Calculated properties

VO(OH) (space group Cmc21) was studied in r2SCAN+rVV10, where its heat of formation equals -2.1 eV atom⁻¹. Within HSE06 hybrid DFT, NaCa₂Mg₂V₃O₁₂ (space group #142) is found to have a heat of formation of -2.8 eV atom⁻¹. V₅WSi₂ (space group #115) was studied in r2SCAN meta-GGA, where its heat of formation equals -0.5 eV atom⁻¹. Within HSEsol, ZrAuIn (space group #216) is found to have a heat of formation of -0.6 eV atom⁻¹. Within r2SCAN meta-GGA, LiZrSe₂ (space group #141) is found to have a heat of formation of -1.5 eV atom⁻¹. Within r2SCAN meta-GGA, Zr4CN3 (space group P-3m1) is found to have a heat of formation of -1.6 eV atom⁻¹. Within r2SCAN meta-GGA, Cu₂B₂Se₃S (space group #5) is found to have a heat of formation of -0.2 eV atom⁻¹. AcPdGe₃ (space group #107) was studied in GGA-PBEsol, where its heat of formation equals -0.7 eV atom⁻¹. Within r2SCAN meta-GGA, Be₃N (space group #164) is found to have a heat of formation of -0.3 eV atom⁻¹. Within r2SCAN+U, CoFe2TcO6 (space group R3) is found to have a heat of formation of -1.6 eV atom⁻¹. Within GGA-PBEsol, Ti₃Ta₃N₇ (space group #1) is found to have a heat of formation of -1.5 eV atom⁻¹. ThNb₃O₆ (space group #182) was studied in r2SCAN meta-GGA, where its heat of formation equals -2.9 eV atom⁻¹.